DFT results

1. MgIn2Se4 (magnesium indium selenide) (I-42m): r²SCAN+rVV10 electron density of states mass 0.17 m_e, effective density of conduction states at 300 K 1.7e+18 per cm³, distance to the next conduction band 1.62 eV, hole mass 0.79 m_e, hole density of states mass 2.2 m_e, effective density of valence states at 300 K 8.3e+19 per cm³
2. IrLi3O4 (C2/m): r2SCAN meta-GGA electron density of states mass 14 m_e, effective density of conduction states at 300 K 1.4e+21 per cm³, distance to the next conduction band of its spin 0.05 eV, hole mass 12 m_e, hole density of states mass 15 m_e, effective density of valence states at 300 K 1.4e+21 per cm³
3. RbLi2PuCl6 (R-3): r²SCAN+rVV10 electron density of states mass 17 m_e, effective density of conduction states at 300 K 1.8e+21 per cm³, distance to the next conduction band of its spin 0.03 eV, distance to the conduction bottom of the other spin 1.63 eV, hole density of states mass 23 m_e, effective density of valence states at 300 K 2.7e+21 per cm³
4. Ca3PBr3 (I4132): r²SCAN+rVV10 electron density of states mass 1.1 m_e, effective density of conduction states at 300 K 2.8e+19 per cm³, distance to the next conduction band 0.00 eV, hole mass 11 m_e, hole density of states mass 9.0 m_e, effective density of valence states at 300 K 6.8e+20 per cm³
5. RbFeBP2O9H (P2_1/c): r²SCAN+U electron density of states mass 29 m_e, effective density of conduction states at 300 K 4e+21 per cm³, distance to the next conduction band of its spin 0.01 eV, hole mass 8.9 m_e, hole density of states mass 10 m_e, effective density of valence states at 300 K 8.1e+20 per cm³
6. ordered AlSb0.5As0.5 (I-42d): r²SCAN+rVV10 electron density of states mass 0.80 m_e, effective density of conduction states at 300 K 1.8e+19 per cm³, distance to the next conduction band 0.00 eV, hole mass 0.49 m_e, hole density of states mass 0.87 m_e, effective density of valence states at 300 K 2e+19 per cm³
7. NiZnF6 (R-3): r²SCAN+U electron density of states mass 12 m_e, effective density of conduction states at 300 K 9.9e+20 per cm³, distance to the next conduction band 0.24 eV, hole mass 9.4 m_e, hole density of states mass 18 m_e, effective density of valence states at 300 K 1.9e+21 per cm³
8. LaV2O6(IO3) (Pbcm): r2SCAN meta-GGA electron density of states mass 14 m_e, effective density of conduction states at 300 K 1.3e+21 per cm³, distance to the next conduction band 0.00 eV, hole mass 5.4 m_e, hole density of states mass 5.3 m_e, effective density of valence states at 300 K 3e+20 per cm³
9. Lu2CaS4 (Pnma): r2SCAN meta-GGA electron density of states mass 0.54 m_e, effective density of conduction states at 300 K 9.9e+18 per cm³, distance to the next conduction band 0.30 eV, hole mass 0.76 m_e, hole density of states mass 1.2 m_e, effective density of valence states at 300 K 3.2e+19 per cm³
10. WK3Br2Cl6 (C2/m): r²SCAN+U+rVV10 electron density of states mass 9.7 m_e, effective density of conduction states at 300 K 7.6e+20 per cm³, distance to the next conduction band of its spin 0.00 eV, distance to the conduction bottom of the other spin 0.56 eV, hole mass 5.0 m_e, hole density of states mass 4.2 m_e
11. CuSbS3 (R-3): r²SCAN+rVV10 electron density of states mass 0.14 m_e, effective density of conduction states at 300 K 1.4e+18 per cm³, distance to the next conduction band 0.52 eV, hole mass 0.79 m_e, hole density of states mass 3.4 m_e, effective density of valence states at 300 K 1.6e+20 per cm³
12. C14H20N2O2 (P21/c): r²SCAN+rVV10 electron density of states mass 8.4 m_e, effective density of conduction states at 300 K 6.1e+20 per cm³, distance to the next conduction band 0.00 eV, hole mass 39 m_e, hole density of states mass 20 m_e, effective density of valence states at 300 K 2.3e+21 per cm³
13. RhCs2Cl2F4 (I4/mmm): r2SCAN meta-GGA electron density of states mass 10 m_e, effective density of conduction states at 300 K 8.3e+20 per cm³, distance to the next conduction band of its spin 1.92 eV, distance to the conduction bottom of the other spin 1.50 eV, hole mass 5.4 m_e, hole density of states mass 4.6 m_e
14. HfNa2Si2O7 (P-1): r2SCAN meta-GGA electron density of states mass 0.51 m_e, effective density of conduction states at 300 K 9e+18 per cm³, distance to the next conduction band 0.92 eV, hole mass 3.6 m_e, hole density of states mass 4.3 m_e, effective density of valence states at 300 K 2.2e+20 per cm³
15. AlLaLi2H8 (P-1): r2SCAN meta-GGA electron density of states mass 1.1 m_e, effective density of conduction states at 300 K 2.7e+19 per cm³, distance to the next conduction band 0.82 eV, hole mass 0.82 m_e, hole density of states mass 0.91 m_e, effective density of valence states at 300 K 2.2e+19 per cm³
16. SnCa2SrS4 (P2/m): r²SCAN+rVV10 electron density of states mass 0.64 m_e, effective density of conduction states at 300 K 1.3e+19 per cm³, distance to the next conduction band 0.03 eV, hole mass 0.78 m_e, hole density of states mass 0.92 m_e, effective density of valence states at 300 K 2.2e+19 per cm³